hexagonal SrO (P63/mmc, no. 194); MACE-MPA-0 (machine-learned potential); θD^el: 321.0 K [experiment: SrO (rock salt, Fm-3m): Debye temperature = 446 K (calorimetric, from very high temperature heat capacity)]
orthorhombic Hf3Ga3Al2 (Pmmm, no. 47); HSEsol; θD^el: 372.1 K